DFT-PBE gives Nb₅Ti₂ in C2/m, No. 12 a shortest distance from Nb to its first shell of neighbours of 2.785 Å and a longest distance from Nb to its first shell of neighbours of 3.407 Å. DFT-PBE gives K6TaNbSe16 in C2 a shortest distance from Nb to its first shell of neighbours of 2.665 Å and a longest distance from Nb to its first shell of neighbours of 2.677 Å.